## β-Si3N4(0001) with 6.0 NH2 and 6.0 NH per nm², band of the symmetric N-H stretch of weakly hydrogen-bonded NH2 bonded to Si (one mode per cell) at the reacting site before the step N-H* + SiH2I2 → N-SiH2I* + HI, 1.5 nm² cell
GGA-PBEsol results
mean length of the bonds involved in the stretch: 1.023 Å